Simulation summary

- CsSrMnBr5 (C2/c, No. 15): r2SCAN+U+rVV10 net magnetization 0.19 T
- Sc2Al (P63/mmc, No. 194): r2SCAN net magnetization 0.14 T, electron spin polarisation at ε_F 53 %
- Ta3V3Pt2 (Pmm2, No. 25): r2SCAN net magnetization 0.053 T, electron spin polarisation at ε_F 17 %
- ZnPaCl6 (C2/m): r2SCAN+rVV10 net magnetization 0.056 T
- La2Ni12Cu5 (R-3m, No. 166): r2SCAN net magnetization 0.16 T, electron spin polarisation at ε_F -55 %
- TiMnIr2 (Fm-3m, No. 225): r2SCAN net magnetization 0.99 T, electron spin polarisation at ε_F 19 %
- RuZn2 (I41/amd): r2SCAN net magnetization 0.27 T, electron spin polarisation at ε_F -11 %
- YSc8 (I4/mmm, No. 139): r2SCAN net magnetization 0.41 T, electron spin polarisation at ε_F 40 %
- Tl3WI2Cl6 (P-1, No. 2): r2SCAN+U+rVV10 net magnetization 0.031 T, electron spin polarisation at ε_F 62 %
- CsNpGeI6 (C2, No. 5): r2SCAN+rVV10 net magnetization 0.11 T
- KLaVS4 (P-1, No. 2): r2SCAN+rVV10 net magnetization 0.064 T
- MnTi3S6 (R-3, No. 148): r2SCAN net magnetization 0.20 T, electron spin polarisation at ε_F -67 %
- Rb2AcPuS4 (P2/m, No. 10): r2SCAN+rVV10 net magnetization 0.24 T
- Fe6GaSi (P4/mmm, No. 123): r2SCAN net magnetization 1.80 T, electron spin polarisation at ε_F -37 %
- Ti12ZnSn3 (Pmmm, No. 47): r2SCAN net magnetization 0.083 T, electron spin polarisation at ε_F 21 %
- Co20Al3B6 (Fm-3m, No. 225): r2SCAN net magnetization 0.96 T, electron spin polarisation at ε_F -41 %; vs observed: saturation moment per atom = 0.41 μB (Cr23C6 type)